Calculated properties

DFT (PBEsol) predicts that S at the Σ11 (332)[1-10] symmetric tilt grain boundary in bcc Mo (0.93 nm² per solute atom) (remark: the same calculation in r2SCAN missed its lab check) has a segregation energy at the most stable site, relative to a substitutional site in bulk Mo (negative = favorable segregation) of -1.93 eV.